We ran r²SCAN on orthorhombic samarium silver nitride Sm3AgN in No. 74 and found that its enthalpy of formation is -0.84 eV/atom.

When orthorhombic Pr2TeO6 in No. 19 is calculated with HSE06 (remark: without spin-orbit coupling), the N_v*K* (electrons, HSE06) is 0.9, the smallest principal electron effective mass (HSE06) is 0.54 m_0, the m_e* (HSE06, heaviest direction) is 0.62 m_0, the minimum same-k energy spacing from the lowest conduction band to the next near the conduction band minimum in HSE06 is 0.47 eV, the assured electron complexity factor (HSE06) is 0.9 and the assured electron density-of-states effective mass (HSE06) is 0.56 m_0.

When Ba2Ta5O9 in P4/mmm is calculated with r²SCAN, the shear modulus is 126 GPa and the modulus of elasticity in tension is 315 GPa.

We ran r²SCAN on orthorhombic intermetallic Gd3Ni2Ga9 in No. 71 and found that its calculated energy gap is 0.00 eV.

When rhombohedral lead indium oxide PbInO2 in No. 166 is calculated with LDA, the shear modulus is 38 GPa and the modulus of elasticity in tension is 102 GPa.

When 6H-SiC in No. 186 is calculated with derived from a search for surface states (r2SCAN) (remark: may differ on a face or cut of like energy), the surface band gap as a percentage of the bulk gap at the semi-local level is 47 %.

We ran r²SCAN on orthorhombic niobium germanide NbGe in No. 71 and found that its atomic volume is 17.7 Å^3/atom.

When rhombohedral scandium hafnium nitride ScHf4N5 in No. 166 is calculated with PBEsol, the volumetric mass density is 12.14 g/cm3, the energy relative to competing phases is 13 meV atom⁻¹ and the D(E_F) is 0.28 per eV per atom.

When the (110) surface of MgHgSi2P4 in I-4 is calculated with r²SCAN, the surface energy σ is 0.81 J/m².

We ran r²SCAN on orthorhombic lanthanum aluminum germanide La3AlGe in No. 69 and found that its atomic volume is 28.6 Å^3/atom.

We ran r2SCAN+rVV10 on an orthorhombic Au2SnTeS2(101) slab in No. 44 (remark: perhaps lowered by a distortion) and found that its surface energy σ is 0.34 J/m².

When rhombohedral TaBSe in No. 166 is calculated with r2SCAN+D4, the bulk modulus B_0 is 72 GPa.

When cubic intermetallic Cu2HfGa in No. 225 is calculated with r2SCAN+rVV10, the bulk modulus B_0 is 154 GPa.

We ran r²SCAN on monoclinic intermetallic Co4Ga13 in No. 12 and found that its enthalpy of formation is -0.09 eV/atom.

When BaMg2O3 in Immm is calculated with r2SCAN+U, scaled to measurement, the Mn²⁺ emission energy (r2SCAN+U) is 1.64 eV.

When CuGa2(SeO3)4 in P21/c is calculated with r2SCAN+U+rVV10 (remark: the magnetic order is undecided), the maximum magnetic moment on an individual atom is 0.73 Bohr magnetons, the net magnetization is 0.00 T and the E(lowest non-FM order) − E(FM) is 0.0 meV per magnetic atom.

We ran r²SCAN on monoclinic Hf5C4O in No. 12 and found that its shear modulus is 184 GPa and its modulus of elasticity in tension is 440 GPa.

We ran DD-RSH-CAM on BaLu2O4 in Pnma and found that its calculated electronic band gap from the dielectric-dependent range-separated hybrid DD-RSH-CAM is 6.02 eV.

We ran PBEsol on tetragonal intermetallic Ca8Y in No. 139 and found that its shear modulus is 8 GPa and its modulus of elasticity in tension is 22 GPa.

When orthorhombic cesium terbium zinc selenide CsTbZnSe3 in No. 63 is calculated with r2SCAN+rVV10 (remark: 4f moments left out), the magnetic moment per atom is 0.00 Bohr magnetons per atom.

When monoclinic nickel rhodium silicide Ni3RhSi4 in No. 6 is calculated with r²SCAN, the enthalpy of formation is -0.56 eV/atom.

When Hf2NiAl8 in P4/mmm is calculated with r²SCAN, the enthalpy of formation is -0.44 eV/atom.

When silicon in an interstitial position in hexagonal chromium nitride Cr5N6 in No. 193 is calculated with r²SCAN (remark: may include the filling of a band), the binding energy (BE) of one additional Si atom is 0.49 eV.

We ran r²SCAN on NaAg7Cd4Ge4S16 in P1 and found that its bulk modulus B_0 is 56 GPa.